Computed values

formula	symmetry	case	theory	remark	electron effective mass [electron masses]
HfCs2Br4ClI	I4mm	-	DFT (LDA)	doubtful	1.49
Pb2K2AsSb	P3m1	-	OFR2	-	0.28
Pd2GeO6	C2/m	freestanding sheet, 2 layers	HSEsol	-	1.05
InGa2Al3P6	C2	-	DFT-HSE06	-	0.37
CoNbSi	F-43m	-	revTPSS	-	0.22
LaCsTe2	R-3m	-	DFT-PBEsol	-	0.52
ordered AuBr0.5I0.5	P42cm	-	r2SCAN+D3(BJ)	-	0.50
Ca3PClI2	P4/mmm	-	DFT-r2SCAN	-	0.38
PdPtS4	C2/m	-	rev-vdW-DF2	doubtful	0.52
Pt2HfS6	R-3	freestanding sheet, 1 layer	r2SCAN+D3(BJ)-ATM	-	0.94
AlGa2B2As5	R3m	-	HSEsol	-	0.23
TlNa2As	P21/m	-	DFT-r2SCAN	-	0.14
AlPSiS	P3m1	-	r2SCAN+D3(BJ)	-	0.52
Ta2PbCdO7	Imma	-	DFT-r2SCAN	-	0.78
Na5AsO4Te	P4/nmm	-	DFT-PBEsol	-	0.33
GeI2	P63mc	sheet, 1 layer	DFT-HSE06	-	0.23
SnCu4Be2GeS8	C2	-	DFT-PBEsol	doubtful: it relaxed to a cell whose proportions differ from the given one's by over 8%	0.18
Ti5SiO12	P1	-	DFT-PBEsol	-	1.71
ZnCd3S3Te	Cm	-	DFT-PBEsol	doubtful: the gap is so narrow that the bands may be inverted	0.09
Sb2SSeI2	Pm	-	PBEsol+D3(BJ)	-	0.22
germanium diarsenide	Pbam	-	r2SCAN+D3(BJ)	-	0.17
HgCd2PbSe4	I-42m	-	SOGGA	-	1.11
ZnCd3Se3Te	Cm	-	DFT-PBEsol	-	0.06
Bi4Ca4RbKCs2	I4mm	-	DFT-r2SCAN	-	0.19